free-standing (010) slab of monoclinic (P21/c) Hf$_{0.5}$Zr$_{0.5}$O$_2$ with 6 cation layers, Hf and Zr occupying alternate planes, O adatoms in a peroxide configuration, 2 per side per 27 Å² surface cell
functional: r2SCAN+rVV10
remark: not checked against measurements
⟨d$_M$–O⟩ for surface μ_4-O: 2.20 Å
average Bader charge of surface O_4c: -1.35 e
mean bond length of peroxide O bound to 2 cations (at the surface): 2.16 Å
mean Bader charge of peroxide O bound to 2 cations (at the surface): -0.65 e

vacuum-separated ZrO$_2$ (100) slab containing 6 cation planes and constructed from the antipolar orthorhombic structure (space group Pbca), indices for (a, b, c) = (10.1, 5.3, 5.1) Å, 4 H$_2$O(ads) per 27 Å² on each side
functional: r2SCAN+rVV10
remark: not checked against measurements
⟨d$_M$–O⟩ for surface μ_4-O: 2.18 Å
average Bader charge of surface O_4c: -1.35 e
average bond length d$_{avg}$ between surface OH and its 1 coordinating cation: 2.03 Å
avg. OH Bader charge (at the surface, bound to 1 cation): -0.66 e
⟨d$_M$–OH⟩ for surface μ_2-OH: 2.15 Å
average Bader charge of surface OH bonded to 2 cations: -0.68 e

substrate-free HfO$_2$ film with a thickness of 2 cation layers, cut parallel to the (111) plane of the polar Pca21 crystal, c-axis polarization, per 45 Å² cell: 1 extra F⁻ on the positive side, 1 F in place of O on the negative side
functional: r2SCAN+rVV10
remark: not checked against measurements
⟨M–O⟩ bond length of 4-coordinated O at the positive polar (P⁺) termination: 2.17 Å
average Bader charge of 4-fold coordinated O on the positive polar surface: -1.34 e